Relaxed structures from a DFT study of Se on As's site next to a vacancy of As in GaAs (F-43m)

They can include metastable forms and reference structures, such as a clean host or a free molecule. Learned potentials proposed many of the starting structures, and made any amorphous part.

A periodic cell (As106Ga108Se, charge +1, net moment 1 μB), relaxed in HSE06:
215
Lattice="0 0 -17.0037 17.0042 0 0 0 -17.0043 0" pbc="T T T"
Ga 2.887 -14.165 -17.002
Ga 8.534 -14.197 -16.984
Ga 0.006 -11.295 -16.997
Ga 11.338 -11.333 -17.002
Ga 8.534 -8.474 -16.967
Ga 14.167 -8.497 -17.001
Ga 5.705 -5.676 -16.973
Ga 11.341 -5.663 -17.001
Ga 8.511 -2.837 -16.998
Ga 5.682 -0.013 -16.996
Ga 11.352 -0.007 -17.001
As 4.305 -12.653 -15.69
As 1.532 -9.879 -15.706
As 1.439 -15.567 -15.596
As 7.094 -15.593 -15.584
As 12.767 -15.585 -15.587
As 9.936 -12.759 -15.579
As 15.606 -12.739 -15.592
As 7.136 -9.907 -15.553
As 12.76 -9.919 -15.584
As 4.275 -7.099 -15.598
As 9.95 -7.071 -15.562
As 15.603 -7.086 -15.601
As 1.428 -4.253 -15.592
As 7.099 -4.238 -15.571
As 12.763 -4.247 -15.59
As 4.256 -1.424 -15.589
As 9.928 -1.417 -15.585
As 15.601 -1.41 -15.592
Ga 2.847 -16.995 -14.178
Ga 14.182 -17.001 -14.171
Ga 0.017 -14.158 -14.175
Ga 11.351 -14.173 -14.162
Ga 5.684 -14.12 -14.221
Ga 2.864 -11.312 -14.221
Ga 14.182 -11.332 -14.169
Ga 0.06 -8.499 -14.23
Ga 5.688 -8.503 -14.162
Ga 11.354 -8.504 -14.156
Ga 2.833 -5.681 -14.179
Ga 8.515 -5.661 -14.159
Ga 14.18 -5.669 -14.174
Ga 0.009 -2.83 -14.174
Ga 5.674 -2.83 -14.161
Ga 11.345 -2.834 -14.166
Ga 8.51 -0.004 -14.16
Ga 8.531 -11.353 -14.146
As 4.266 -15.551 -12.788
As 15.6 -15.578 -12.761
As 1.446 -12.728 -12.787
As 4.261 -9.918 -12.76
As 15.624 -9.907 -12.785
As 1.425 -7.092 -12.76
As 4.257 -4.261 -12.762
As 15.592 -4.247 -12.759
As 1.427 -1.408 -12.762
As 12.761 -1.413 -12.754
As 9.925 -15.585 -12.747
As 7.091 -12.752 -12.749
As 12.764 -12.747 -12.749
As 9.935 -9.917 -12.74
As 7.097 -7.081 -12.748
As 12.767 -7.083 -12.745
As 9.928 -4.247 -12.742
As 7.089 -1.414 -12.742
Ga 2.847 -14.151 -11.356
Ga 0.019 -11.329 -11.357
Ga 0.006 -16.999 -11.343
Ga 5.672 -16.978 -11.349
Ga 8.506 -14.172 -11.328
Ga 14.18 -14.168 -11.338
Ga 5.674 -11.331 -11.336
Ga 11.346 -11.336 -11.323
Ga 2.845 -8.505 -11.343
Ga 8.507 -8.504 -11.33
Ga 14.187 -8.504 -11.34
Ga -0.001 -5.671 -11.347
Ga 5.675 -5.669 -11.336
Ga 11.338 -5.671 -11.325
Ga 2.839 -2.833 -11.349
Ga 8.506 -2.836 -11.325
Ga 14.172 -2.833 -11.338
Ga 11.342 -0.001 -11.333
As 1.426 -15.571 -9.938
As 7.085 -15.579 -9.906
As 12.757 -15.583 -9.921
As 4.257 -12.744 -9.917
As 9.917 -12.746 -9.909
As 15.6 -12.742 -9.934
As 1.426 -9.916 -9.921
As 7.088 -9.919 -9.914
As 12.748 -9.909 -9.905
As 4.254 -7.085 -9.923
As 9.912 -7.087 -9.904
As 15.592 -7.083 -9.917
As 7.086 -4.258 -9.909
As 1.414 -4.246 -9.934
As 12.754 -4.249 -9.916
As 4.256 -1.408 -9.934
As 9.922 -1.416 -9.913
As 15.589 -1.411 -9.926
Ga 2.833 -16.996 -8.52
Ga 0.001 -14.167 -8.516
Ga 5.671 -14.154 -8.491
Ga 11.336 -14.171 -8.502
Ga 2.841 -11.328 -8.499
Ga 8.5 -11.332 -8.485
Ga 14.173 -11.337 -8.512
Ga 0.005 -8.504 -8.509
Ga 5.669 -8.502 -8.506
Ga 11.302 -8.509 -8.466
Ga 2.832 -5.661 -8.525
Ga 8.491 -5.68 -8.478
Ga 14.161 -5.674 -8.501
Ga 5.671 -2.829 -8.509
Ga 11.333 -2.838 -8.496
Ga 16.999 -2.833 -8.512
Ga 8.503 -0.003 -8.496
Ga 14.168 -0.001 -8.506
As 4.259 -15.592 -7.089
As 9.918 -15.587 -7.082
As 15.586 -15.58 -7.094
As 1.422 -12.751 -7.089
As 7.079 -12.737 -7.06
As 12.751 -12.744 -7.091
As 4.268 -9.917 -7.07
As 15.583 -9.909 -7.091
As 1.411 -7.062 -7.095
As 12.74 -7.089 -7.077
As 9.913 -4.26 -7.076
As 4.229 -4.241 -7.096
As 15.577 -4.247 -7.092
As 1.411 -1.404 -7.104
As 7.085 -1.426 -7.079
As 12.75 -1.417 -7.085
As 9.854 -9.906 -7.02
As 7.062 -7.106 -7.049
Ga 2.818 -14.196 -5.684
Ga 8.509 -14.164 -5.665
Ga 14.163 -14.169 -5.677
Ga 11.33 -11.331 -5.672
Ga 16.989 -11.342 -5.693
Ga 2.842 -8.472 -5.713
Ga 14.16 -8.503 -5.664
Ga 11.315 -5.684 -5.655
Ga 16.992 -5.656 -5.674
Ga 5.647 -5.648 -5.687
Ga 8.49 -2.856 -5.657
Ga 2.831 -2.807 -5.685
Ga 14.156 -2.84 -5.666
Ga 5.675 -0.004 -5.666
Ga 11.33 -0.007 -5.665
Ga 16.991 -0.003 -5.68
Ga 5.7 -11.297 -5.619
Ga 8.392 -8.527 -5.538
As 1.413 -15.601 -4.253
As 7.095 -15.592 -4.255
As 12.75 -15.587 -4.253
As 4.292 -12.788 -4.259
As 9.927 -12.749 -4.254
As 15.585 -12.748 -4.255
As 1.407 -9.861 -4.271
As 15.581 -7.077 -4.26
As 1.408 -4.223 -4.282
As 4.255 -1.418 -4.253
As 15.58 -1.42 -4.257
As 12.747 -9.918 -4.249
Se 4.276 -7.135 -4.188
As 9.899 -7.111 -4.227
As 7.061 -4.281 -4.23
As 12.739 -4.262 -4.248
As 9.911 -1.432 -4.248
As 6.902 -9.881 -4.031
Ga 2.613 -11.556 -3.064
Ga 16.981 -14.195 -2.854
Ga 8.495 -11.334 -2.858
Ga 2.81 -5.619 -2.862
Ga 5.694 -14.205 -2.802
Ga 11.338 -14.168 -2.831
Ga 14.162 -11.336 -2.837
Ga 11.329 -8.519 -2.812
Ga 16.977 -8.479 -2.82
Ga 8.428 -5.761 -2.818
Ga 14.163 -5.669 -2.831
Ga 11.305 -2.869 -2.826
Ga 5.664 -2.835 -2.825
Ga 17 -2.827 -2.834
Ga 2.835 -0.011 -2.836
Ga 8.508 -0.007 -2.83
Ga 14.156 -0.012 -2.838
Ga 5.448 -9.16 -1.904
As 1.442 -7.076 -1.458
As 4.258 -15.609 -1.416
As 9.936 -15.6 -1.418
As 15.581 -15.598 -1.414
As 1.399 -12.773 -1.387
As 7.141 -12.792 -1.429
As 12.756 -12.752 -1.415
As 9.906 -9.927 -1.404
As 15.579 -9.915 -1.422
As 6.991 -7.199 -1.374
As 12.75 -7.086 -1.416
As 4.271 -4.276 -1.416
As 9.869 -4.301 -1.417
As 15.594 -4.256 -1.424
As 1.423 -1.423 -1.417
As 7.091 -1.424 -1.416
As 12.743 -1.441 -1.42
Ga 3.015 -8.489 -0.198
Ga 5.788 -11.232 -0.116
Ga 0.019 -16.997 -0.001
Ga 14.18 -14.161 0.001
Ga 0.015 -5.664 -0.004
Ga 2.847 -2.845 -0.01
Ga 14.183 -2.833 -0.001

A periodic cell (As106Ga108Se, charge -1, net moment 1 μB), relaxed in HSE06:
215
Lattice="0 0 -17.0037 17.0042 0 0 0 -17.0043 0" pbc="T T T"
As 1.488 -9.88 -15.654
As 1.446 -15.556 -15.61
As 7.104 -15.592 -15.586
As 12.775 -15.583 -15.594
As 9.943 -12.758 -15.582
As 4.324 -12.706 -15.634
As 15.616 -12.734 -15.606
As 12.76 -9.916 -15.595
As 4.28 -7.063 -15.589
As 9.924 -7.085 -15.597
As 15.601 -7.08 -15.6
As 7.093 -4.251 -15.591
As 1.43 -4.248 -15.594
As 12.762 -4.246 -15.594
As 4.262 -1.419 -15.598
As 9.933 -1.418 -15.591
As 15.604 -1.405 -15.598
As 7.175 -9.919 -15.544
Ga 2.851 -16.988 -14.189
Ga 14.187 -16.998 -14.175
Ga 0.022 -14.156 -14.185
Ga 5.685 -14.151 -14.19
Ga 11.357 -14.169 -14.172
Ga 2.878 -11.32 -14.218
Ga 14.188 -11.328 -14.184
Ga 0.037 -8.499 -14.205
Ga 5.691 -8.516 -14.191
Ga 11.34 -8.497 -14.179
Ga 2.847 -5.667 -14.173
Ga 8.515 -5.667 -14.179
Ga 14.177 -5.666 -14.177
Ga 0.013 -2.826 -14.18
Ga 5.68 -2.836 -14.178
Ga 11.345 -2.835 -14.17
Ga 8.514 -0.005 -14.169
Ga 8.55 -11.337 -14.139
As 4.27 -15.576 -12.765
As 9.933 -15.586 -12.754
As 15.606 -15.576 -12.765
As 1.447 -12.73 -12.785
As 12.775 -12.747 -12.757
As 4.268 -9.916 -12.76
As 15.61 -9.908 -12.771
As 1.427 -7.082 -12.76
As 7.095 -7.085 -12.761
As 12.758 -7.081 -12.756
As 9.927 -4.252 -12.75
As 4.263 -4.245 -12.754
As 15.595 -4.243 -12.763
As 1.431 -1.402 -12.768
As 7.096 -1.422 -12.75
As 12.765 -1.412 -12.758
As 7.104 -12.754 -12.749
As 9.954 -9.914 -12.73
Ga 2.852 -14.152 -11.353
Ga 0.023 -11.328 -11.354
Ga 0.013 -16.995 -11.346
Ga 5.68 -16.998 -11.342
Ga 8.514 -14.172 -11.331
Ga 14.187 -14.165 -11.342
Ga 5.684 -11.332 -11.338
Ga 11.362 -11.335 -11.326
Ga 2.849 -8.502 -11.345
Ga 8.508 -8.502 -11.335
Ga 14.176 -8.499 -11.343
Ga 0.002 -5.665 -11.347
Ga 5.681 -5.671 -11.341
Ga 11.335 -5.672 -11.328
Ga 2.842 -2.822 -11.348
Ga 8.508 -2.842 -11.329
Ga 14.176 -2.832 -11.34
Ga 11.345 0 -11.336
As 1.431 -15.572 -9.934
As 7.095 -15.59 -9.915
As 12.765 -15.582 -9.924
As 4.262 -12.742 -9.918
As 9.933 -12.75 -9.918
As 15.605 -12.743 -9.932
As 1.431 -9.915 -9.923
As 7.093 -9.916 -9.913
As 12.755 -9.908 -9.906
As 4.261 -7.084 -9.924
As 9.912 -7.085 -9.904
As 15.587 -7.077 -9.924
As 7.091 -4.262 -9.908
As 1.418 -4.237 -9.936
As 12.755 -4.249 -9.92
As 4.262 -1.413 -9.923
As 9.926 -1.419 -9.917
As 15.594 -1.408 -9.928
Ga 2.842 -16.992 -8.514
Ga 14.176 -17.001 -8.504
Ga 0.014 -14.16 -8.51
Ga 5.68 -14.162 -8.501
Ga 11.345 -14.17 -8.501
Ga 2.855 -11.317 -8.489
Ga 8.515 -11.335 -8.492
Ga 14.177 -11.333 -8.513
Ga 0.003 -8.499 -8.517
Ga 5.669 -8.503 -8.491
Ga 11.309 -8.51 -8.472
Ga 2.838 -5.656 -8.529
Ga 8.485 -5.69 -8.467
Ga 14.16 -5.671 -8.499
Ga 0.001 -2.827 -8.509
Ga 5.676 -2.834 -8.502
Ga 11.332 -2.842 -8.495
Ga 8.508 -0.008 -8.494
As 4.263 -15.586 -7.091
As 9.927 -15.59 -7.085
As 15.595 -15.577 -7.093
As 1.43 -12.746 -7.088
As 7.093 -12.749 -7.086
As 12.763 -12.746 -7.09
As 4.28 -9.921 -7.055
As 15.582 -9.907 -7.1
As 1.41 -7.056 -7.113
As 12.736 -7.083 -7.077
As 9.913 -4.262 -7.075
As 4.238 -4.244 -7.093
As 15.58 -4.242 -7.094
As 1.418 -1.4 -7.099
As 7.091 -1.429 -7.075
As 12.755 -1.417 -7.088
As 9.876 -9.908 -7.038
As 7.074 -7.119 -7.036
Ga 0.002 -16.994 -5.671
Ga 5.681 -17 -5.666
Ga 2.847 -14.167 -5.67
Ga 8.515 -14.162 -5.67
Ga 14.178 -14.163 -5.67
Ga 11.332 -11.335 -5.673
Ga 17 -11.324 -5.694
Ga 2.823 -8.469 -5.712
Ga 14.161 -8.501 -5.67
Ga 5.643 -5.663 -5.674
Ga 16.996 -5.657 -5.679
Ga 2.838 -2.808 -5.681
Ga 14.16 -2.838 -5.665
Ga 11.335 -0.008 -5.664
Ga 5.757 -11.303 -5.605
Ga 11.298 -5.696 -5.641
Ga 8.485 -2.869 -5.647
Ga 8.386 -8.595 -5.524
As 1.428 -15.581 -4.254
As 7.096 -15.581 -4.252
As 12.758 -15.585 -4.256
As 4.281 -12.751 -4.273
As 9.924 -12.744 -4.252
As 15.601 -12.74 -4.256
As 1.403 -9.88 -4.297
As 12.749 -9.915 -4.251
As 15.579 -7.073 -4.264
As 12.737 -4.26 -4.254
As 1.41 -4.223 -4.281
As 4.261 -1.413 -4.252
As 9.912 -1.433 -4.252
As 15.587 -1.412 -4.259
Se 4.265 -7.13 -4.206
As 9.872 -7.111 -4.226
As 7.074 -4.301 -4.218
As 6.87 -9.833 -4.028
Ga 8.457 -11.297 -2.893
Ga 2.894 -11.232 -2.915
Ga 16.999 -8.485 -2.851
Ga 2.823 -5.624 -2.867
Ga 2.849 -16.995 -2.835
Ga 14.176 -16.998 -2.837
Ga 5.692 -14.151 -2.821
Ga 11.34 -14.161 -2.84
Ga 0.037 -14.136 -2.838
Ga 14.174 -11.327 -2.84
Ga 11.313 -8.513 -2.823
Ga 14.161 -5.666 -2.836
Ga 11.309 -2.865 -2.827
Ga 0.002 -2.82 -2.837
Ga 5.669 -2.845 -2.834
Ga 8.508 -0.002 -2.835
Ga 8.385 -5.813 -2.742
As 1.487 -12.687 -1.455
Ga 4.462 -9.881 -1.452
As 6.87 -7.309 -1.503
As 1.402 -7.038 -1.456
As 4.268 -15.58 -1.421
As 9.954 -15.611 -1.423
As 15.61 -15.569 -1.428
As 7.176 -12.798 -1.418
As 12.76 -12.746 -1.421
As 9.893 -9.922 -1.415
As 15.599 -9.91 -1.426
As 12.749 -7.085 -1.422
As 4.28 -4.281 -1.416
As 9.875 -4.299 -1.429
As 15.581 -4.236 -1.429
As 1.431 -1.414 -1.422
As 7.093 -1.424 -1.42
As 12.755 -1.43 -1.429
Ga 2.894 -8.421 -0.108
Ga 0.023 -16.986 -0.008
Ga 5.684 -17.002 -0.005
Ga 8.551 -14.202 0.001
Ga 14.188 -14.156 -0.009
Ga 2.878 -14.124 -0.016
Ga 0.042 -11.315 -0.021
Ga 5.827 -11.295 -0.045
Ga 11.328 -11.322 -0.014
Ga 14.174 -8.496 -0.01
Ga 8.457 -8.444 -0.04
Ga 5.756 -5.732 -0.033
Ga 11.332 -5.664 -0.002
Ga 16.999 -5.642 -0.013
Ga 2.855 -2.847 -0.02
Ga 8.515 -2.845 -0.001
Ga 14.177 -2.823 -0.004
Ga 11.362 -0.01 -0.002

A periodic cell (As106Ga108Se, charge -1, net moment 1 μB), relaxed in HSE06:
215
Lattice="0 0 -17.0037 17.0042 0 0 0 -17.0043 0" pbc="T T T"
Ga 8.495 -14.188 -17.002
Ga 2.871 -14.127 -16.96
Ga 5.686 -11.326 -16.996
Ga 8.529 -8.504 -16.999
Ga 5.728 -5.738 -16.973
Ga 16.987 -5.665 -16.962
Ga 5.603 -0.011 -16.961
As 15.795 -1.345 -15.803
As 1.462 -4.21 -15.683
As 4.111 -1.503 -15.738
As 1.434 -15.575 -15.619
As 7.075 -15.6 -15.586
As 12.772 -15.596 -15.602
As 9.921 -12.769 -15.588
As 4.277 -12.711 -15.556
As 15.59 -12.748 -15.59
As 1.417 -9.918 -15.582
As 7.102 -9.908 -15.581
As 12.747 -9.926 -15.587
As 4.24 -7.089 -15.586
As 9.932 -7.065 -15.588
As 15.577 -7.106 -15.575
As 7.069 -4.232 -15.592
As 12.786 -4.222 -15.599
As 9.921 -1.416 -15.592
Ga 0.03 -2.824 -14.267
Ga 14.291 -0.018 -14.293
Ga 0.011 -14.179 -14.193
Ga 5.672 -14.175 -14.163
Ga 11.348 -14.188 -14.173
Ga 2.838 -11.319 -14.151
Ga 8.51 -11.345 -14.167
Ga 14.173 -11.338 -14.169
Ga 0 -8.505 -14.16
Ga 5.674 -8.497 -14.165
Ga 11.34 -8.496 -14.171
Ga 8.5 -5.653 -14.175
Ga 14.178 -5.658 -14.174
Ga 2.813 -5.623 -14.21
Ga 5.582 -2.791 -14.24
Ga 11.356 -2.826 -14.18
Ga 2.855 -0.026 -14.241
Ga 8.495 -0.005 -14.17
As 4.244 -15.607 -12.777
As 9.922 -15.597 -12.754
As 15.604 -15.598 -12.776
As 1.421 -12.759 -12.758
As 12.756 -12.761 -12.755
As 9.922 -9.918 -12.754
As 1.424 -7.069 -12.77
As 7.087 -7.072 -12.751
As 12.757 -7.076 -12.756
As 4.243 -4.241 -12.772
As 9.923 -4.236 -12.759
As 15.609 -4.219 -12.797
As 1.422 -1.416 -12.792
As 7.057 -1.429 -12.784
As 12.814 -1.398 -12.815
As 7.09 -12.757 -12.746
As 4.256 -9.903 -12.736
As 15.589 -9.925 -12.744
Ga 0.005 -5.643 -11.362
Ga 2.825 -2.822 -11.355
Ga 14.187 -2.826 -11.362
Ga 0.015 -0.014 -11.355
Ga 11.364 -0.009 -11.359
Ga 2.835 -14.191 -11.348
Ga 8.504 -14.181 -11.329
Ga 14.177 -14.19 -11.349
Ga 0.002 -11.348 -11.333
Ga 5.667 -11.343 -11.328
Ga 11.339 -11.34 -11.338
Ga 2.83 -8.481 -11.332
Ga 8.502 -8.5 -11.338
Ga 14.174 -8.494 -11.337
Ga 11.338 -5.659 -11.339
Ga 5.66 -5.648 -11.343
Ga 8.49 -2.822 -11.348
Ga 5.66 -0.007 -11.349
As 1.417 -15.599 -9.92
As 7.075 -15.6 -9.917
As 12.76 -15.598 -9.919
As 4.249 -12.775 -9.918
As 9.919 -12.756 -9.919
As 15.59 -12.772 -9.92
As 1.42 -9.921 -9.921
As 7.085 -9.918 -9.918
As 12.755 -9.917 -9.923
As 4.249 -7.064 -9.912
As 9.92 -7.08 -9.922
As 15.593 -7.063 -9.934
As 1.417 -4.238 -9.923
As 7.079 -4.237 -9.916
As 12.762 -4.236 -9.931
As 4.243 -1.416 -9.919
As 9.917 -1.413 -9.92
As 15.595 -1.417 -9.923
Ga 0 -14.19 -8.492
Ga 5.658 -14.196 -8.485
Ga 11.332 -14.182 -8.506
Ga 2.828 -11.356 -8.503
Ga 8.499 -11.342 -8.5
Ga 14.17 -11.345 -8.511
Ga 0 -8.489 -8.517
Ga 5.663 -8.498 -8.507
Ga 11.337 -8.5 -8.504
Ga 8.501 -5.659 -8.508
Ga 14.179 -5.65 -8.503
Ga 2.829 -5.646 -8.49
Ga 0.009 -2.826 -8.489
Ga 5.657 -2.825 -8.488
Ga 11.349 -2.824 -8.498
Ga 2.82 -0.015 -8.485
Ga 8.473 -0.01 -8.477
Ga 14.179 -0.008 -8.493
As 4.23 -15.606 -7.053
As 9.913 -15.599 -7.082
As 15.594 -15.606 -7.066
As 1.415 -12.77 -7.072
As 7.081 -12.766 -7.084
As 12.748 -12.759 -7.092
As 4.253 -9.932 -7.097
As 9.917 -9.92 -7.087
As 15.583 -9.909 -7.107
As 1.417 -7.081 -7.086
As 7.086 -7.082 -7.09
As 12.753 -7.074 -7.093
As 4.236 -4.224 -7.059
As 9.915 -4.24 -7.087
As 15.597 -4.244 -7.07
As 12.779 -1.429 -7.061
As 1.412 -1.418 -7.05
As 7.02 -1.401 -7.023
Ga 8.484 -14.195 -5.661
Ga 14.168 -14.175 -5.674
Ga 5.663 -11.349 -5.668
Ga 11.328 -11.347 -5.669
Ga 17 -11.323 -5.688
Ga 2.831 -8.518 -5.686
Ga 8.502 -8.5 -5.669
Ga 14.166 -8.502 -5.678
Ga 5.665 -5.66 -5.682
Ga 11.343 -5.652 -5.67
Ga 8.491 -2.823 -5.668
Ga 11.343 -0.007 -5.667
Ga 2.814 -14.199 -5.627
Ga 0.006 -5.665 -5.648
Ga 2.829 -2.819 -5.594
Ga 14.233 -2.811 -5.606
Ga 16.993 -0.013 -5.603
Ga 5.539 -0.034 -5.535
As 12.765 -15.603 -4.252
As 9.915 -12.775 -4.252
As 15.564 -12.714 -4.28
As 1.417 -9.92 -4.256
As 7.095 -9.936 -4.258
As 12.738 -9.912 -4.259
As 4.281 -7.122 -4.276
As 9.916 -7.072 -4.257
As 15.584 -7.094 -4.255
As 7.068 -4.243 -4.25
As 1.408 -15.609 -4.186
As 7.055 -15.604 -4.231
As 4.243 -12.757 -4.246
As 1.404 -4.245 -4.209
As 12.766 -4.247 -4.248
As 9.916 -1.418 -4.246
As 15.703 -1.485 -4.131
As 4.009 -1.349 -4.012
Ga 16.972 -14.132 -2.878
Ga 2.81 -5.749 -2.908
Ga 5.645 -2.78 -2.883
Ga 14.217 -0.016 -2.854
Ga 5.633 -14.19 -2.818
Ga 11.343 -14.19 -2.836
Ga 8.501 -11.359 -2.831
Ga 2.824 -11.343 -2.829
Ga 14.158 -11.322 -2.84
Ga 0.003 -8.501 -2.835
Ga 5.679 -8.531 -2.837
Ga 11.328 -8.496 -2.835
Ga 14.182 -5.668 -2.833
Ga 8.507 -5.65 -2.835
Ga 11.353 -2.825 -2.832
Ga 8.483 -0.016 -2.823
Ga 0.275 -2.767 -2.513
Ga 2.36 -16.999 -2.298
As 15.59 -15.553 -1.451
As 4.214 -15.584 -1.381
As 9.915 -15.601 -1.418
As 1.415 -12.758 -1.416
As 7.074 -12.768 -1.412
As 12.754 -12.756 -1.425
As 4.255 -9.928 -1.417
As 9.921 -9.931 -1.42
As 15.586 -9.917 -1.418
As 1.412 -7.085 -1.4
As 7.11 -7.108 -1.437
As 12.752 -7.087 -1.419
Se 4.276 -4.327 -1.439
As 15.609 -4.273 -1.421
As 9.927 -4.242 -1.418
As 7.049 -1.417 -1.395
As 12.781 -1.417 -1.423
Ga 2.393 -2.62 -0.514
Ga 0.357 -16.935 -0.415
Ga 14.181 -14.169 -0.007
Ga 0.007 -11.337 -0.007
Ga 11.337 -11.349 -0.002
Ga 2.835 -8.513 -0.006
Ga 14.164 -8.508 0.001
Ga 11.36 -5.648 0
Ga 8.499 -2.829 -0.01
Ga 14.243 -2.817 -0.015
Ga 11.351 -0.012 -0.012
